[DFT-r2SCAN] elpasolite-type (NH4)2NaInF6: elastic constant (C11) = 105 GPa, elastic constant (C12) = 23.4 GPa, elastic constant (C44) = 16.4 GPa
[DFT-r2SCAN] SrMg2Ga4 in #71: elastic constant (C44) = 9.5 GPa, elastic constant (C55) = 29.3 GPa, elastic constant (C66) = 26.7 GPa
[DFT-r2SCAN] MoB2O6 in #5: elastic constant (C46) = -17.1 GPa
[DFT-r2SCAN] chalcopyrite BeGeP2: elastic constant (C11) = 162 GPa, elastic constant (C12) = 55.5 GPa, elastic constant (C13) = 54.9 GPa, elastic constant (C33) = 166 GPa, elastic constant (C44) = 85.1 GPa, elastic constant (C66) = 85.3 GPa
[r2SCAN+rVV10] La5GaBi2 in #55: elastic constant (C44) = 33.1 GPa, elastic constant (C55) = 33.7 GPa, elastic constant (C66) = 23.5 GPa
[r2SCAN+U] ZrV(PO4)2 in C2/m: elastic constant (C11) = 139 GPa, elastic constant (C12) = 76.7 GPa, elastic constant (C13) = 42.9 GPa, elastic constant (C22) = 270 GPa, elastic constant (C23) = 87.3 GPa, elastic constant (C33) = 115 GPa
[DFT-r2SCAN] PdCuAl in #63: elastic constant (C11) = 188 GPa, elastic constant (C12) = 137 GPa, elastic constant (C13) = 165 GPa, elastic constant (C22) = 245 GPa, elastic constant (C23) = 104 GPa, elastic constant (C33) = 240 GPa
[DFT-r2SCAN] CrRhAs in #189: elastic constant (C11) = 263 GPa, elastic constant (C12) = 126 GPa, elastic constant (C13) = 114 GPa, elastic constant (C33) = 220 GPa, elastic constant (C44) = 68.0 GPa
[r2SCAN+rVV10] C8H9N3O2S2 in #2: elastic constant (C44) = 9.1 GPa, elastic constant (C55) = 6.3 GPa, elastic constant (C66) = 7.3 GPa, elastic constant (C14) = 1.6 GPa, elastic constant (C15) = -0.9 GPa, elastic constant (C16) = -2.8 GPa
[DFT-r2SCAN] Na6Be8O11 in #2: elastic constant (C24) = 8.6 GPa, elastic constant (C25) = 0.5 GPa, elastic constant (C26) = -37.5 GPa, elastic constant (C34) = 16.9 GPa, elastic constant (C35) = 34.2 GPa, elastic constant (C36) = 3.4 GPa
[DFT-r2SCAN] moganite (SiO2) in C2/c: elastic constant (C44) = 23.0 GPa, elastic constant (C55) = 39.1 GPa, elastic constant (C66) = 21.8 GPa, elastic constant (C15) = 1.8 GPa, elastic constant (C25) = -0.3 GPa, elastic constant (C35) = 15.0 GPa
[r2SCAN+U] double perovskite Pr2CoTiO6: elastic constant (C44) = 101 GPa, elastic constant (C55) = 84.1 GPa, elastic constant (C66) = 67.9 GPa, elastic constant (C15) = 0.8 GPa, elastic constant (C25) = -7.6 GPa, elastic constant (C35) = 7.1 GPa
[r2SCAN+U] Ag4CoF7 in #2: elastic constant (C11) = 137 GPa, elastic constant (C12) = 42.7 GPa, elastic constant (C13) = 47.6 GPa, elastic constant (C22) = 60.4 GPa, elastic constant (C23) = 29.6 GPa, elastic constant (C33) = 62.2 GPa
[r2SCAN+rVV10] RuBi4Br2 in #12: elastic constant (C44) = 1.7 GPa, elastic constant (C55) = 1.7 GPa, elastic constant (C66) = 1.7 GPa, elastic constant (C15) = 3.2 GPa, elastic constant (C25) = 0.4 GPa, elastic constant (C35) = -2.7 GPa
[r2SCAN+U] SrW2O6 in C2/m: elastic constant (C11) = 199 GPa, elastic constant (C12) = 126 GPa, elastic constant (C13) = 55.1 GPa, elastic constant (C22) = 203 GPa, elastic constant (C23) = 59.0 GPa, elastic constant (C33) = 97.5 GPa
[DFT-r2SCAN] AgC4PN4F2 in Pbcm: elastic constant (C44) = 0.6 GPa, elastic constant (C55) = 6.9 GPa, elastic constant (C66) = 4.2 GPa
[DFT-r2SCAN] LaScS3 in Pnma: elastic constant (C11) = 147 GPa, elastic constant (C12) = 55.0 GPa, elastic constant (C13) = 64.3 GPa, elastic constant (C22) = 133 GPa, elastic constant (C23) = 49.4 GPa, elastic constant (C33) = 105 GPa
[DFT-r2SCAN] KBS4O14 in Cc: elastic constant (C11) = 16.8 GPa, elastic constant (C12) = 9.6 GPa, elastic constant (C13) = 6.7 GPa, elastic constant (C22) = 27.4 GPa, elastic constant (C23) = 7.2 GPa, elastic constant (C33) = 23.6 GPa
[DFT-r2SCAN] BaV2O6 (barium metavanadate) in #12 (remark: elastically unstable): elastic constant (C46) = 25.7 GPa
[DFT-r2SCAN] blossite (copper divanadate): elastic constant (C11) = 68.5 GPa, elastic constant (C12) = 65.4 GPa, elastic constant (C13) = 79.6 GPa, elastic constant (C22) = 111 GPa, elastic constant (C23) = 82.0 GPa, elastic constant (C33) = 223 GPa
[DFT-r2SCAN] Ca8AuZn2 in #12: elastic constant (C11) = 36.3 GPa, elastic constant (C12) = 17.5 GPa, elastic constant (C13) = 18.9 GPa, elastic constant (C22) = 43.3 GPa, elastic constant (C23) = 19.9 GPa, elastic constant (C33) = 42.3 GPa
[DFT-r2SCAN] Zr5Rh4Zn in #123: elastic constant (C11) = 209 GPa, elastic constant (C12) = 153 GPa, elastic constant (C13) = 126 GPa, elastic constant (C33) = 210 GPa, elastic constant (C44) = 39.9 GPa, elastic constant (C66) = 45.8 GPa
[DFT-r2SCAN] BiSiF7 in #4: elastic constant (C46) = 0.4 GPa
[r2SCAN+rVV10] AgP15 in #2: elastic constant (C24) = 10.7 GPa, elastic constant (C25) = -4.1 GPa, elastic constant (C26) = 43.3 GPa, elastic constant (C34) = -1.2 GPa, elastic constant (C35) = -1.4 GPa, elastic constant (C36) = 3.7 GPa
[DFT-r2SCAN] VMo3P2 in #71: elastic constant (C11) = 353 GPa, elastic constant (C12) = 165 GPa, elastic constant (C13) = 159 GPa, elastic constant (C22) = 403 GPa, elastic constant (C23) = 152 GPa, elastic constant (C33) = 547 GPa
[DFT-r2SCAN] SrRhO2 in #63 (remark: elastically unstable): elastic constant (C44) = 28.2 GPa, elastic constant (C55) = -29.5 GPa, elastic constant (C66) = 43.2 GPa
[DFT-r2SCAN] Ca2NiIr2 in #71: elastic constant (C44) = 28.2 GPa, elastic constant (C55) = 27.6 GPa, elastic constant (C66) = 54.0 GPa
[r2SCAN+U] Mn3Cr2Nb(PO4)6 in #1: elastic constant (C24) = -12.6 GPa, elastic constant (C25) = -8.7 GPa, elastic constant (C26) = -18.5 GPa, elastic constant (C34) = -3.9 GPa, elastic constant (C35) = -11.6 GPa, elastic constant (C36) = -15.6 GPa
[r2SCAN+rVV10] C24H20N2O10Pb2 in #2: elastic constant (C24) = 2.0 GPa, elastic constant (C25) = 7.1 GPa, elastic constant (C26) = -0.7 GPa, elastic constant (C34) = 2.3 GPa, elastic constant (C35) = -3.5 GPa, elastic constant (C36) = -2.2 GPa
[r2SCAN+rVV10] SiTe2 (silicon ditelluride) in #14: elastic constant (C44) = 14.9 GPa, elastic constant (C55) = 1.8 GPa, elastic constant (C66) = 13.2 GPa, elastic constant (C15) = 0.7 GPa, elastic constant (C25) = 0.6 GPa, elastic constant (C35) = -1.4 GPa
[DFT-r2SCAN] Mg2ZrIn4Sn in I4/mmm: elastic constant (C11) = 87.1 GPa, elastic constant (C12) = 41.6 GPa, elastic constant (C13) = 55.2 GPa, elastic constant (C33) = 92.0 GPa, elastic constant (C44) = 30.4 GPa, elastic constant (C66) = 26.7 GPa
[DFT-r2SCAN] Ga8Al in #2: elastic constant (C45) = -5.2 GPa, elastic constant (C46) = -4.6 GPa, elastic constant (C56) = 2.9 GPa